{"formula": "In-Ga-O in the amorphous phase (In:Ga at. ratio 3:1)", "case": "Ga atom (bonded to 4 O; to 5 O without the defect; 2.30 Å from the defect) at an O vacancy (charge +2; the missing O was bonded to 3 In and 1 Ga; nearest metals In at 2.2 Å, Ga at 2.3 Å, In at 2.3 Å, In at 2.8 Å and Ga at 3.1 Å)", "xc": "LAK on r²SCAN geometries", "remark": "such values missed their lab check; a learned potential made the glass", "quadrupole coupling C_Q of ⁷¹Ga [MHz]": 17.8}
{"formula": "Ga-Zn-O in the amorphous phase (Ga:Zn at. ratio 1:2)", "case": "Ga atom (bonded to 4 O at 1.81 to 1.94 Å), defect-free, quenched sample 1", "xc": "r²SCAN with semicore states", "remark": "such values missed their lab check; a learned potential made the glass", "quadrupole coupling C_Q of ⁷¹Ga [MHz]": -20.8}
{"formula": "amorphous Ga2O3", "case": "Ga atom (bonded to 5 O; 3.81 Å from the defect) at interstitial H (charge +1; as a hydroxyl; nearest metals Ga at 2.5 Å, Ga at 2.6 Å, Ga at 2.9 Å, Ga at 3.0 Å and Ga at 3.3 Å)", "xc": "LAK on r²SCAN geometries", "remark": "such values missed their lab check; a learned potential made the glass", "quadrupole coupling C_Q of ⁷¹Ga [MHz]": 15.8}
{"formula": "amorphous multicomponent oxide with In, Ga and Zn cations in a mole ratio of 1:4:1", "case": "Ga atom (bonded to 4 O; 3.69 Å from the defect) at interstitial H (charge -1; as H on metal; nearest metals Zn at 1.6 Å, Ga at 1.8 Å, Ga at 2.7 Å, Ga at 3.4 Å and Ga at 3.4 Å)", "xc": "DFT-r2SCAN", "remark": "such values missed their lab check; a learned potential made the glass; usually not the lowest form at this charge", "quadrupole coupling C_Q of ⁷¹Ga [MHz]": -12.3, "field-gradient asymmetry η": 0.21}
{"formula": "amorphous multicomponent oxide with In, Ga and Zn cations in a mole ratio of 4:2:3", "case": "Ga atom (bonded to 5 O; 2.76 Å from the defect) at interstitial H (charge +1; as a hydroxyl; nearest metals Ga at 2.4 Å, In at 2.7 Å, Ga at 2.8 Å, In at 2.8 Å and In at 2.8 Å)", "xc": "LAK on r²SCAN geometries", "remark": "such values missed their lab check; a learned potential made the glass", "quadrupole coupling C_Q of ⁷¹Ga [MHz]": -21.2}
{"formula": "amorphous multicomponent oxide with In, Ga and Zn cations in a mole ratio of 2:2:1", "case": "Ga atom (bonded to 4 O at 1.79 to 1.88 Å), defect-free, quenched sample 4", "xc": "HSE06 on r²SCAN geometries", "remark": "such values missed their lab check; a learned potential made the glass; the sign means little, as η is near 1", "quadrupole coupling C_Q of ⁷¹Ga [MHz]": -17.3}
{"formula": "amorphous InGaZnO4", "case": "Ga atom (bonded to 5 O at 1.89 to 2.00 Å), defect-free, quenched sample 1", "xc": "HSE06 on r²SCAN geometries", "remark": "such values missed their lab check; a learned potential made the glass; the sign means little, as η is near 1", "quadrupole coupling C_Q of ⁷¹Ga [MHz]": 17.6}
{"formula": "amorphous multicomponent oxide with In, Ga and Zn cations in a mole ratio of 1:3:2", "case": "Ga atom (bonded to 4 O; 2.55 Å from the defect) at an O vacancy holding two H (charge 0; as two H on metals; the missing O was bonded to 2 Ga and 1 Zn; nearest metals Ga at 1.9 Å, Ga at 2.0 Å, Zn at 2.2 Å, Ga at 3.1 Å and Ga at 3.2 Å)", "xc": "DFT-r2SCAN", "remark": "such values missed their lab check; a learned potential made the glass; the sign means little, as η is near 1", "quadrupole coupling C_Q of ⁷¹Ga [MHz]": -8.7, "field-gradient asymmetry η": 1}
{"formula": "In-Ga-O in the amorphous phase (In:Ga at. ratio 1:1)", "case": "Ga atom (bonded to 4 O; 2.65 Å from the defect) at an O vacancy (charge 0; the missing O was bonded to 1 In and 3 Ga; nearest metals In at 1.5 Å, Ga at 1.6 Å, Ga at 2.7 Å, Ga at 2.7 Å and Ga at 3.1 Å)", "xc": "DFT-r2SCAN", "remark": "such values missed their lab check; a learned potential made the glass; includes a lasting rearrangement of the glass", "quadrupole coupling C_Q of ⁷¹Ga [MHz]": -22.1, "field-gradient asymmetry η": 0.81}
{"formula": "amorphous multicomponent oxide with In, Ga and Zn cations in a mole ratio of 2:1:1", "case": "Ga atom (bonded to 4 O; 3.07 Å from the defect) at interstitial H (charge -1; as a hydroxyl; nearest metals Ga at 2.4 Å, Zn at 2.5 Å, In at 2.6 Å, Zn at 2.7 Å and Ga at 3.1 Å)", "xc": "LAK on r²SCAN geometries", "remark": "such values missed their lab check; a learned potential made the glass; metals trap two of the electrons, and in HSE06 such forms are almost never as stable as charge +1; includes a lasting rearrangement of the glass", "quadrupole coupling C_Q of ⁷¹Ga [MHz]": 17.4}
{"formula": "In-Ga-O in the amorphous phase (In:Ga at. ratio 1:5)", "case": "Ga atom (bonded to 5 O; 3.99 Å from the defect) at interstitial H (charge +1; as a hydroxyl; nearest metals Ga at 2.4 Å, Ga at 2.5 Å, In at 2.5 Å, Ga at 2.8 Å and Ga at 2.9 Å)", "xc": "DFT-r2SCAN", "remark": "such values missed their lab check; a learned potential made the glass", "quadrupole coupling C_Q of ⁷¹Ga [MHz]": -15.9, "field-gradient asymmetry η": 0.13}
{"formula": "amorphous multicomponent oxide with In, Ga and Zn cations in a mole ratio of 4:1:1", "case": "Ga atom (bonded to 4 O; 2.71 Å from the defect) at an O vacancy holding one H (charge -1; as H on metal; the missing O was bonded to 3 In and 1 Ga; nearest metals In at 1.6 Å, In at 1.7 Å, In at 2.5 Å, In at 3.3 Å and In at 3.4 Å)", "xc": "LAK on r²SCAN geometries", "remark": "such values missed their lab check; a learned potential made the glass; it may ionize in a larger cell; metals trap two of the electrons, and in HSE06 such forms are almost never as stable as charge +1", "quadrupole coupling C_Q of ⁷¹Ga [MHz]": 22.0}